First-principles data

Q: What does PBEsol give for a H<sub>i</sub><sup>0</sup> center in AlAs<sub>2</sub>In<sub>2</sub>N in Imm2 (cell size N<sub>atoms</sub> = 30)?
A: The mean density of states in a window of roughly ±0.4 eV centred on E<sub>F</sub> is 0.147 states/eV per atom.

Task: estimate the PBE result for a Pt<sub>Ga</sub><sup>0</sup> center in GaHg<sub>2</sub>Pb<sub>2</sub>Pt in R-3m (cell size N<sub>atoms</sub> = 24).
Answer: mean outward displacement of first-shell atoms from the defect site -0.086 angstrom and largest atomic shift in the host crystal 0.134 angstrom

As measured, Mn2As (P4/nmm) has a = 3.78, c = 6.25 Å (Cu2Sb type).
Task: estimate the PBE result for tetragonal Mn2As in P4/nmm.
Answer: cell length a 3.609 angstrom and cell parameter along the c axis 6.320 angstrom

Q: What does LDA give for a neutral Sn vacancy in SnSi7 in Pm (under -1% of biaxial strain in the (001) plane ({10-10} on the underlying hexagonal axes), 32-atom cell, Sn-rich) (remark: doubtful: it includes the strain energy of another functional's geometry)?
A: The formation energy E<sub>f</sub> is 2.25 eV.